Computed values

According to DFT (LDA), MnCl2 (C2/m) (remark: doubtful) has a harmonic mean of the directional hole effective masses of 1.925 m0.
At the optB86b-vdW level, CsBr (Pm-3m) (on the lattice of TlBr) shows a harmonic mean of the directional hole effective masses of 0.766 m0.
At the DFT-PBEsol level, Ba3SrTa2O9 (P-3m1) (remark: doubtful) shows a harmonic mean of the directional hole effective masses of 1.618 m0.
According to DFT-PBE, 3C-CSi ([001], [110] shear strain component = +2.4%) has a harmonic mean of the directional hole effective masses of 0.508 m0, a strain energy of 4.568 meV/atom and a shear component of the stress tensor of 5.707 GPa. As measured, unstrained CSi (3C, F-43m) has a hole mass of 0.45 m_e.